DFT results

Cu at the Al Σ3 (112)[1-10] symmetric tilt GB (fcc), one impurity atom per 0.78 nm² by DFT-r2SCAN (remark: this method missed its lab check) → E_seg,min (from a bulk Al substitutional site, negative if bound) -0.24 eV